First-principles data

Compound & Space group & Theory & Calculated E_CBM − E_VBM over the mesh k-points only (may exceed the true Eg, taken as 0 if below 0.1 eV) [eV] \\
\hline
EuSi4O9 & P-6c2 & PBE+U & 2.63 \\
CaNiC2O6 & R-3 & DFT (r2SCAN) & 3.01 \\
CoPd4Ga & Pnma & DFT-PBE & 0.00 \\
Ba4CrW2O12 & R-3m & DFT (r2SCAN) & 0.00 \\